## As2Br2SSe (Pm)
r2SCAN+rVV10 results
E_f: -0.4 eV atom⁻¹